Simulation summary

At the HSE06 on r²SCAN geometries level, an O atom (bonded to 3 In and 1 Zn; 3.43 Å from the defect) at an O vacancy holding two H (charge 0; as two H on metals; the missing O was bonded to 1 In, 1 Ga and 1 Zn; nearest metals Ga at 1.7 Å, Zn at 2.0 Å, In at 2.6 Å, Zn at 3.0 Å and In at 3.6 Å) in amorphous InGaZnO4 of low density (5.24 g/cm³) (remark: such values missed their lab check; a learned potential made the glass; includes a lasting rearrangement of the glass) shows a ¹⁷O quadrupolar coupling constant C_Q of 3.23 MHz. At the DFT (r2SCAN) level, an In atom (with a share of the trapped electrons; neighbours O at 2.06, 2.13, 2.23 and 2.27 Å; nearest metal In at 2.71 Å; 2.03 Å from the defect) at an O vacancy with one H 3.7 Å away (charge -1; as H on metal; the missing O was bonded to 2 In and 1 Ga; the metals nearest to the vacant site are In at 2.0 Å, In at 2.0 Å, In at 3.4 Å, In at 3.4 Å and In at 3.5 Å) in amorphous ternary oxide containing indium and gallium in a mole ratio of 3 to 1 (remark: not checked against measurements; a learned potential made the glass; metals trap two of the electrons, and in HSE06 such forms are almost never as stable as charge +1; without the cell's charged background, about 0.2 eV higher per unit of positive charge; with the core hole its sign may differ) shows an In 1s binding energy shift without final-state effects, relative to the In average in the defect-free film of 0.14 eV and a ΔE_B(In 1s, initial state) with respect to the same site in the defect-free cell of 0.16 eV. At the RPBE-D3//r²SCAN+rVV10 level, CF2 adsorbed on the hydroxylated monoclinic ZrO2 (001) surface (7.5 bridging OH/nm²) (molecular adsorbate, areal density 0.93 nm⁻²) (remark: not checked against measurements; at best metastable, as a reacted form is lower in r2SCAN+rVV10) shows an E_slab+ads − E_slab − E_ads,free of -0.93 eV. At the DD-PBE0 on HSE06 geometries level, the Mg_Al–Mg_Al center in alpha-aluminum(III) oxide [R-3c, rhombohedral] (charge 0, spin 1, about Ci symmetry, nucleus: Al with 6 O at 1.83 to 2.01 Å, 1.84 Å from the atom with the most spin, mean of 2 alike) (remark: the isotropic part lacks core polarization) shows an a_iso(²⁷Al) of -12.5 MHz and a ²⁷Al dipolar hyperfine coupling b (A_∥ = a_iso + 2b) of 0.65 MHz. At the RPBE on rescaled r²SCAN geometries level, an additional C atom in a-TaC (one supercell, lowest-energy site, Ta at 2.04, 2.11, 2.23, 2.25 and 2.28 Å, without ZPE) (remark: not checked against measurements; a learned potential made the glass) shows a per-atom solution energy at the ground-state site, relative to diamond of -0.03 eV. According to hybrid DFT (HSE06), the Ge_Ga–N_i center in GaN (gallium mononitride) (charge +1, spin 1/2, about C1 symmetry, nucleus: Ge with 4 N at 1.80 to 1.88 Å, part of the defect, 2.66 Å from the atom with the most spin) (remark: the isotropic part lacks core polarization) has a smallest-magnitude principal value of the ⁷³Ge hyperfine tensor of -19.0 MHz, a ⁷³Ge hyperfine principal value A_2 (ordered by magnitude) of -19.6 MHz and a ⁷³Ge principal hyperfine coupling constant (largest in magnitude) of -27.3 MHz. According to r²SCAN+rVV10, the band of the scissor of NH2 bonded to Hf and Si (mixed with the scissor of NH2 bonded to Hf; 4 modes per cell) at the reacting site before the step N-HfCl2(NH2)* + NH3 → N-HfCl(NH2)2* + HCl (earlier: HfCl4 binds at N-H and loses Cl as HCl, then NH3 replaces the grafted group's Cl with NH2, releasing HCl) on β-Si3N4(0001) surface terminated with 6.0 NH2 and 6.0 NH per nm² (1.5 nm² per periodic cell) (remark: such values missed their lab check in r2SCAN+rVV10) has an ω_harm (lowest mode of the band) of 1527 cm^-1, a harmonic vibrational frequency of the band's highest mode of 1574 cm^-1, a harmonic wavenumber for polarization perpendicular to the surface of 1547 cm^-1 and a harmonic vibrational frequency (E ∥ surface) of 1563 cm^-1. At the DFT (r2SCAN) level, the point defect B_P in InP (indium monophosphide) (charge state 0, 2 unpaired spins) (remark: rough, as its electronic state depends on the k-points) shows a B off-centering distance d_off of 0.06 angstrom. At the r²SCAN-D4//ωB97X-D3(BJ) level, the gas-phase formation of ReClF5 and AlCl2F from ReF6 and AlCl3 via ligand exchange (remark: not checked against measurements; strong spin-orbit coupling is left out) shows a reaction enthalpy ΔH_r (298 K) of -16.8 kJ mol⁻¹. At the optB88-vdW//rev-vdW-DF2 level, the reaction CFO* → CF* + O* on Ru(0001) precovered with 9.8 O per nm² (1.02 nm² cell) (remark: the same calculation in rev-vdW-DF2 missed its lab check on clean surfaces' barriers; the barrier may be too high, as the path starts above the reactants' lowest state; the layer rearranges into a higher form than its reference, and a lower one may exist) shows a forward activation barrier from the adsorbed reactant of 1.68 eV, a reverse activation barrier from the separately adsorbed products of 1.53 eV and a ΔE_a,app (covered − clean), with gas-phase reference states of 1.11 eV. At the RPBE ΔSCF on r²SCAN+rVV10 geometries level, a surface Al atom (bonded to H and 9 Al; 0.2 Å above the adsorbate-free surface's top heavy atom) beside the adsorbed product of the step NH2* → NH* + H* (earlier: NH2 is adsorbed alone) on bare Al(111) slab (at a coverage of 0.91/nm²) (remark: its lab check passed, but had no case like this; the product may have lower forms) shows an Al 2p3/2 core-level binding energy (CLBE, Fermi-level reference, aligned to one measured peak) of 72.48 eV and an Al 2p3/2 binding energy shift relative to the substrate peak of -0.17 eV. At the hybrid DFT (HSE06) level, a Si vacancy near the interface of Si2N2O on Si(001) (0.9 Å into the Si from interface 2, at a site bonded to 1 N + 1 O + 2 Si) (remark: one site in one model; one charge is only metastable; its rebonding leaves an atom further out short of a bond; this method missed its lab check) shows an E_t − E_v (+2/+1), Si of -0.11 eV, a CTL (+2/+1) depth below the Si CBM of 1.23 eV, a Fermi level above the amorphous Si2N2O VBM at which charge states +2 and +1 have equal formation energy of 1.67 eV and an E_C − E_t (+2/+1, a-Si2N2O) of 3.33 eV. At the ωB97X-D3(BJ) level, the reactant complex of the gas-phase abstraction Ni(dmap)2 + CH3 → Ni(CH3N(CH3)CH2CH(CH2)O)(dmap) + CH4 (doublet; dmap: 1-dimethylamino-2-propoxide) shows a carbon–hydrogen distance for the bond that the reaction cleaves of 1.10 angstrom, a MBO(C–H) for the bond broken during the reaction of 0.96, a C–H distance (bond formed in the reaction) of 4.26 angstrom and a bond order (Mayer) of the C–H bond formed on going from reactants to products of 0.00. According to hybrid DFT (HSE06), Si on Hf's site next to interstitial H in HfZrO4 [Pc] (polar orthorhombic phase, Hf and Zr in alternate (001) planes, charge 0, spin 1/2, about C1 symmetry, nucleus: O with 1 Si at 1.64 Å, 1 Hf at 2.21 Å and 1 Zr at 2.22 Å, 1.64 Å from the atom with the most spin) (remark: this charge is never the stable one; the sign means little, as η is near 1) has a ¹⁷O quadrupole coupling constant of -2.94 MHz and an asymmetry parameter of the electric-field-gradient (EFG) tensor of 0.97. According to hybrid DFT (HSE06), Mg on Hf's site next to interstitial Li in monoclinic HfO2 [P21/c] (charge 0, spin 1/2, about C1 symmetry, nucleus: O with 3 Hf at 2.03 to 2.15 Å, 2.83 Å from the atom with the most spin) (remark: this charge is never the stable one) has an isotropic hyperfine parameter a for ¹⁷O of -6.00 MHz, a uniaxial hyperfine constant b of the oxygen-17 nucleus (A∥ = a + 2b) of -6.46 MHz, a ¹⁷O quadrupole coupling constant of -1.02 MHz, an asymmetry parameter of the electric-field-gradient (EFG) tensor of 0.49, an atomic spin population (Voronoi partitioning) of 0.035 electrons and an integrated s spin density inside the atomic PAW sphere of 0.001 electrons. According to LAK on r²SCAN geometries, Be-doped InAlP2 (P-4m2, 1.4×10²¹ cm⁻³, 12.5% of Al sites substituted) (ordered alloy phase, periodic dopants in the neutral charge state, undoped r2SCAN lattice vectors, spin-orbit effects omitted) (remark: the same calculation in HSE06 missed its lab check) has a hole optical effective mass of 0.728 m₀ and an unscreened plasma frequency of 1.61 eV.